harmonic transition-state theory on r2SCAN+rVV10//rev-vdW-DF2 run on dissociation of adsorbed CH2CCHC into adsorbed CHCCHC and H on Ni/Si-terminated NiSi(010) (b < a < c setting) (remark: the same calculation in rev-vdW-DF2 missed its lab check on barriers; the surface itself rearranges) finished: lg(k_fwd/s⁻¹) at 200 °C = 1.4, lg(k_fwd/s⁻¹) at 300 °C = 3.4, lg(k_fwd/s⁻¹) at 400 °C = 4.9, 300 °C reverse rate constant per site at unit coverages, log10(k/s⁻¹) = 7.4
harmonic transition-state theory on r2SCAN+rVV10//rev-vdW-DF2 run on surface reaction MoCl4(ads) + H(ads) → MoCl3(ads) + HCl(ads) on Mo(110) bearing 10.7 preadsorbed H per nm², surface cell area 1.12 nm² (remark: the same calculation in rev-vdW-DF2 missed its lab check on clean surfaces' barriers; it may split as it lands; the barrier may be too high, as the path starts above the reactants' lowest state; only an estimate, as no saddle converged; may be too fast, as any rise to the separated fragments isn't counted) finished: lg(k_f/s⁻¹) at 200 °C, site-normalised, unit coverages = -16.1, lg(k_f/s⁻¹) at 300 °C, site-normalised, unit coverages = -10.9, lg(k_f/s⁻¹) at 400 °C, site-normalised, unit coverages = -7.2
harmonic transition-state theory on r2SCAN+rVV10//rev-vdW-DF2 run on CF2C(O)CC(CF3)O* dissociation to CF3C(O)CC(CF)O* + F* at the (111) surface of copper (remark: the same calculation in rev-vdW-DF2 missed its lab check on barriers) finished: lg(k_fwd/s⁻¹) at 200 °C = 6.1, lg(k_fwd/s⁻¹) at 300 °C = 7.4, lg(k_fwd/s⁻¹) at 400 °C = 8.2, 300 °C reverse rate constant per site at unit coverages, log10(k/s⁻¹) = 4.8
harmonic transition-state theory on rev-vdW-DF2 run on the reaction CH2* → CH* + H* on Al-terminated γ-TiAl(110) (remark: this method missed its lab check on barriers) finished: lg(k_fwd/s⁻¹) at 200 °C = 9.4, lg(k_fwd/s⁻¹) at 300 °C = 10.1, lg(k_fwd/s⁻¹) at 400 °C = 10.5, 300 °C reverse rate constant per site at unit coverages, log10(k/s⁻¹) = 5.9
harmonic transition-state theory on rev-vdW-DF2 run on reaction RuCp(CO)2* → RuCp(CO)* + CO* on Ru(10-11) (remark: this method missed its lab check on barriers) finished: lg(k_fwd/s⁻¹) at 200 °C = 11.7, lg(k_fwd/s⁻¹) at 300 °C = 12.0, lg(k_fwd/s⁻¹) at 400 °C = 12.3, 300 °C reverse rate constant per site at unit coverages, log10(k/s⁻¹) = 7.7
harmonic transition-state theory on rev-vdW-DF2 run on CH2C* dissociation to CHC* + H* at the (111) surface of iridium (remark: this method missed its lab check on barriers) finished: lg(k_fwd/s⁻¹) at 200 °C = -0.1, lg(k_fwd/s⁻¹) at 300 °C = 2.3, lg(k_fwd/s⁻¹) at 400 °C = 4.0, 300 °C reverse rate constant per site at unit coverages, log10(k/s⁻¹) = 6.4
harmonic transition-state theory on r2SCAN+rVV10//rev-vdW-DF2 run on AlI3* → AlI2* + I* on the Al-terminated θ-CuAl2(001) surface (remark: the same calculation in rev-vdW-DF2 missed its lab check on barriers; an earlier saddle may be higher; no saddle was found on the path) finished: lg(k_fwd/s⁻¹) at 200 °C = 11.6, lg(k_fwd/s⁻¹) at 300 °C = 12.1, lg(k_fwd/s⁻¹) at 400 °C = 12.4, 300 °C reverse rate constant per site at unit coverages, log10(k/s⁻¹) = 9.6, reactive sticking coefficient at 300 °C (log10) = 0.0
harmonic transition-state theory on optB88-vdW//rev-vdW-DF2 run on the reaction TiNI* → TiI* + N* on N/Ti-terminated TiN(100) (remark: the same calculation in rev-vdW-DF2 missed its lab check on barriers) finished: lg(k_fwd/s⁻¹) at 200 °C = -21.8, lg(k_fwd/s⁻¹) at 300 °C = -15.8, lg(k_fwd/s⁻¹) at 400 °C = -11.7, 300 °C reverse rate constant per site at unit coverages, log10(k/s⁻¹) = 11.0
harmonic transition-state theory on r2SCAN+rVV10//rev-vdW-DF2 run on reaction Si3H8* + Cl* → SiH3SiH2SiH2* + HCl* on Si-terminated C54-TiSi2(111) (remark: the same calculation in rev-vdW-DF2 missed its lab check on barriers) finished: lg(k_f/s⁻¹) at 200 °C, site-normalised, unit coverages = -0.6, lg(k_f/s⁻¹) at 300 °C, site-normalised, unit coverages = 1.8, lg(k_f/s⁻¹) at 400 °C, site-normalised, unit coverages = 3.5, 300 °C reverse rate constant per site at unit coverages, log10(k/s⁻¹) = 6.6
harmonic transition-state theory on r2SCAN+rVV10//rev-vdW-DF2 run on Langmuir–Hinshelwood step AlH3* + RhCl3* → AlH3Cl* + RhCl2* on Rh(111) (remark: the same calculation in rev-vdW-DF2 missed its lab check on barriers; the barrier may be far too high, as the path may not begin at the reactant's lowest pose; the slab's lower magnetic state isn't used) finished: lg(k_f/s⁻¹) at 200 °C, site-normalised, unit coverages = 7.2, lg(k_f/s⁻¹) at 300 °C, site-normalised, unit coverages = 8.0, lg(k_f/s⁻¹) at 400 °C, site-normalised, unit coverages = 8.6, 300 °C reverse rate constant per site at unit coverages, log10(k/s⁻¹) = -1.1
harmonic transition-state theory on RPBE//rev-vdW-DF2 run on Al(CH3)3Br* dissociation to Al(CH3)3* + Br* at the (110) surface of tungsten (remark: a bond is so stretched that an adsorbate may be little more than its pieces; no saddle, as the path falls straight to the products; further bonds break past the saddle) finished: lg(k_fwd/s⁻¹) at 200 °C = 10.6, lg(k_fwd/s⁻¹) at 300 °C = 10.9, lg(k_fwd/s⁻¹) at 400 °C = 11.1
harmonic transition-state theory on optB88-vdW//rev-vdW-DF2 run on elementary step MoNI* → MoN* + I* on β-Mo2N(001) (Mo/N termination) (remark: the same calculation in rev-vdW-DF2 missed its lab check on barriers) finished: lg(k_fwd/s⁻¹) at 200 °C = 10.0, lg(k_fwd/s⁻¹) at 300 °C = 10.4, lg(k_fwd/s⁻¹) at 400 °C = 10.7, 300 °C reverse rate constant per site at unit coverages, log10(k/s⁻¹) = 11.5